We ran r2SCAN+SOC on trigonal WNbMo4 (#164) (remark: doubtful) and found that its DOS within ~0.2 eV of E_F is 0.489 states/eV per atom. We ran r2SCAN+D3(BJ) on trigonal Zr2S2SeTe (#156) ((0001) plane strained biaxially by +1.5%, remaining dimensions unchanged) and found that its DOS within ~0.2 eV of E_F is 0.221 states/eV per atom, its strain energy per atom is 4.226 meV/atom and its mean biaxial stress (tension positive) is 1.874 GPa. We ran PBEsol on tetragonal Nb4Rh (#87) and found that its DOS within ~0.2 eV of E_F is 0.720 states/eV per atom. We ran r2SCAN on orthorhombic Mg4Sc4ZnCu (#65) and found that its DOS within ~0.2 eV of E_F is 0.830 states/eV per atom. When Hf2TiCN2 (I4/mmm) is calculated with r2SCAN, the DOS within ~0.2 eV of E_F is 0.262 states/eV per atom. We ran r2SCAN+rVV10+SOC on Zr2MoRh (Fm-3m) and found that its DOS within ~0.2 eV of E_F is 0.752 states/eV per atom and its mean Fermi velocity ⟨v_F⟩ is 4.229 10⁵ m/s. We ran rVV10 on hexagonal WNbS4 (#187) and found that its DOS within ~0.2 eV of E_F is 0.484 states/eV per atom. When GaIn3As4 (P-3m1) (+4.5% shear strain between [1-100] and [0001]) is calculated with LDA (remark: doubtful), the DOS within ~0.2 eV of E_F is 0.440 states/eV per atom. We ran r2SCAN on hexagonal CuIn (#194) (uniaxial ε_[1-100] = +3%, ε_⊥ = 0) and found that its DOS within ~0.2 eV of E_F is 0.425 states/eV per atom, its mean Fermi velocity ⟨v_F⟩ is 10.52 10⁵ m/s, its strain energy per atom is 4.741 meV/atom and its σ (uniaxial, tension positive) is 2.713 GPa. We ran HLE17 on beta-MoB (Cmcm) and found that its DOS within ~0.2 eV of E_F is 0.476 states/eV per atom and its mean Fermi velocity ⟨v_F⟩ is 5.383 10⁵ m/s. When hexagonal MnNbAl (#194) (cell parameters taken from TiNbAl) is calculated with TM (remark: doubtful), the DOS within ~0.2 eV of E_F is 0.696 states/eV per atom. When TaNb2RuN4 (P3m1) is calculated with SCAN, the DOS within ~0.2 eV of E_F is 0.468 states/eV per atom. When tetragonal NbRuCo2 (#123) is calculated with SCAN+rVV10, the DOS within ~0.2 eV of E_F is 0.857 states/eV per atom and the mean Fermi velocity ⟨v_F⟩ is 3.621 10⁵ m/s. We ran MS2 on Mg2IrPtCu4 (I4/mmm) and found that its DOS within ~0.2 eV of E_F is 0.334 states/eV per atom. When tetragonal BeAg2PbTe4 (#121) is calculated with r2SCAN, the DOS within ~0.2 eV of E_F is 0.455 states/eV per atom. When MgZn5 (R32) is calculated with PBEsol, the DOS within ~0.2 eV of E_F is 0.232 states/eV per atom, the direction-averaged Drude plasma frequency is 7.590 eV, the basal-plane Drude plasma energy ħω_p is 6.509 eV, the Drude plasma frequency for light polarized along c is 9.386 eV, the ⟨ρλ⟩ (orientational average) is 10.68 10⁻¹⁶ Ω m² and the product of resistivity and electron mean free path in the ab plane is 13.37 10⁻¹⁶ Ω m². When tetragonal MgScAu2 (#123) is calculated with HSE06, the DOS within ~0.2 eV of E_F is 0.427 states/eV per atom and the mean Fermi velocity ⟨v_F⟩ is 7.848 10⁵ m/s. When tetragonal Cu4Sn (#87) ((001) plane strained biaxially by +1.6%, remaining dimensions unchanged) is calculated with LDA, the DOS within ~0.2 eV of E_F is 0.270 states/eV per atom. When tetragonal Ti2Pt2NiCuAl2 (#115) is calculated with HSE06, the DOS within ~0.2 eV of E_F is 0.393 states/eV per atom, the Hill-averaged shear modulus G_H is 29.45 GPa, the isotropic Young's modulus in the Voigt–Reuss–Hill (VRH) scheme is 83.91 GPa, the C11 is 274.5 GPa, the C12 is 109.4 GPa and the C13 is 173.1 GPa. When RuIrGa2 (P4/mmm) is calculated with MS1, the DOS within ~0.2 eV of E_F is 0.333 states/eV per atom. We ran optB88-vdW on orthorhombic BaSrNi2Ru2Ge4 (#21) and found that its DOS within ~0.2 eV of E_F is 0.364 states/eV per atom. We ran HSE06 on SnTe2 (I4/mmm) and found that its DOS within ~0.2 eV of E_F is 0.566 states/eV per atom. When cubic BaSrMg (#216) (cell parameters taken from BaSrIn) is calculated with HISS, the DOS within ~0.2 eV of E_F is 1.379 states/eV per atom and the mean Fermi velocity ⟨v_F⟩ is 2.978 10⁵ m/s. We ran LDA on Sc2SeS (R-3m) and found that its DOS within ~0.2 eV of E_F is 0.489 states/eV per atom, its mean Fermi velocity ⟨v_F⟩ is 4.407 10⁵ m/s and its relative energy vs. the R3m polymorph is 12.83 meV/atom.